DFT results

crystal & symmetry & method & remark & result \\
\hline
tetragonal Ti$_2$As$_3$S & P4mm & rev-vdW-DF2 & doubtful & DOS within ~0.2 eV of E$_F$ 0.339 states/eV per atom \\
Li2BeSi & F-43m & GGA-PBEsol & - & calculated band gap 0.3 eV \\
tetragonal ordered Al$_2$Sn$_{0.5}$Si$_{0.5}$Te & I$\bar{4}$ & GGA-PBEsol & - & average volume per atom 28 A^3/atom \\
MgZn5O6 & P-3m1 & rigid-ion Morse (force field) & - & Hill shear modulus 111.4 GPa; E$_{Hill}$ 278.8 GPa; elastic modulus C$_{11}$ 340.0 GPa; elastic modulus C$_{12}$ 113.8 GPa; elastic modulus C$_{13}$ 106.5 GPa; elastic modulus C$_{33}$ 347.3 GPa \\